Computed values

monoclinic Ga₂O₃, In-Mg pair (InGa–MgGa), charge 0, spin 1/2, on the Ga site with 6 O at a mean 2.00 Å and the Ga site with 6 O at a mean 2.00 Å, about C1 symmetry, nucleus: O with 3 Ga at 1.84 to 1.96 Å, 3.05 Å from the atom with the most spin; DFT-HSE06; net p spin on the atom (in its PAW sphere) 0.018 electrons
α-Al₂O₃, Ge-Zn pair (GeAl–ZnAl), charge -1, spin 1/2, about C3 symmetry, nucleus: O with 4 Al at 1.83 to 2.00 Å, 4.24 Å from the atom with the most spin, mean of 3 alike; DFT-HSE06 (remark: this charge is never the stable one); net p spin on the atom (in its PAW sphere) 0.003 electrons
monoclinic HfO₂, vanadium atom occupying a Hf lattice site, charge 0, spin 1/2, about C1 symmetry, nucleus: O with 1 V at 1.95 Å and 2 Hf at 2.05 to 2.06 Å, 1.95 Å from the atom with the most spin; DFT-HSE06; net p spin on the atom (in its PAW sphere) -0.009 electrons
monoclinic ZrO2 (P21/c), Hg on Zr's site, charge -1, spin 1/2, about C1 symmetry, nucleus: O with 2 Zr at 2.01 to 2.10 Å and 1 Hg at 2.12 Å, 2.69 Å from the atom with the most spin; DFT-HSE06 (remark: this charge is never the stable one); net p spin on the atom (in its PAW sphere) 0.174 electrons
cubic Y₂O₃, Sc atom occupying an Y lattice site (ScY), charge +1, spin 1/2, on the Y site with 6 O at a mean 2.28 Å, about C1 symmetry, nucleus: O with 4 Y at 2.22 to 2.40 Å, 2.88 Å from the atom with the most spin; DFT-HSE06; net p spin on the atom (in its PAW sphere) 0.076 electrons
wurtzite AlN (P6₃mc), Zn-H pair (Zn_Al–Hᵢ), charge -1, spin 1/2, about Cs symmetry, nucleus: N with 4 Al at 1.87 to 1.92 Å and 1 H at 2.14 Å, 2.14 Å from the atom with the most spin; DFT-HSE06 (remark: this charge is never the stable one); net p spin on the atom (in its PAW sphere) 0.037 electrons